Calculated properties

[r2SCAN] orthorhombic SnSiO4(010) surface (Cmmm), 6.4 Å thick film: electron affinity (EA) = 5.54 eV
[rVV10] monoclinic Sn4PtS3Se7 (Cm), 2D form, 1L (remark: doubtful): electron affinity (EA) = 5.34 eV
[PBEsol+D3] 2H-SnS2 (P-3m1), sheet, 1 layer: electron affinity (EA) = 5.22 eV [lab value: SnS2 (P-3m1): electron affinity 4.16 eV (single crystal, 300 K, slight surface contamination, possible band bending, XPS and IPES)]
[HSEsol] tetragonal Cs2NiH4(100) surface (I4/mmm), 15.2 Å thick film: electron affinity (EA) = 1.59 eV
[HSE06] monoclinic K2ZrF6(110) surface (C2/c), 11.3 Å thick film: electron affinity (EA) = 0.60 eV
[r2SCAN] monoclinic Tl2HgBr4(001) surface (C2/m), 7.7 Å thick film: electron affinity (EA) = 3.23 eV
[PBEsol] orthorhombic PbN3Br(010) surface (Pnma), 8.4 Å thick film: electron affinity (EA) = 3.32 eV
[r2SCAN] KCl2 (C2/m), (010) surface, 8.7 Å film: electron affinity (EA) = 4.12 eV
[HSE06] Hf2TiS6, S_Hf^0 defect in a sheet, simulation box of 36 atoms (remark: doubtful): electron affinity (EA) = 5.01 eV
[LDA] PbSn5Te6 (C2/m), (010) surface, 20.1 Å film: electron affinity (EA) = 4.58 eV
[HISS] CoFCl, Vac_Co^0 defect in a sheet, simulation box of 36 atoms (remark: doubtful): electron affinity (EA) = 7.89 eV
[PBEsol] monoclinic CsTaSBr4(100) surface (C2), 16.9 Å thick film: electron affinity (EA) = 4.61 eV